First-principles data

formula; case; method; remark; average bond length d_avg between surface OH and its 3 coordinating cations [angstrom]; average net charge from Bader analysis of surface OH attached to 3 metal centers [e]; average bond length d_avg between surface OH and its 4 coordinating cations [angstrom]; average net charge from Bader analysis of surface OH attached to 4 metal centers [e]; mean cation–H2O bond distance for 1-fold coordinated H2O at the surface [angstrom]; average Bader charge on surface H2O species coordinated to 1 metal atom [e]
free-standing (10-11) film of hexagonal La2O3, space group P-3m1, 6 cation layers thick; indices based on a 3.9 × 3.9 × 6.1 Å unit cell, 2×1 supercell, coverage of 5 H2O per 55 Å² on each side; r2SCAN+rVV10; not checked against measurements; 2.51; -0.75; 2.67; -0.78; 2.86; -0.05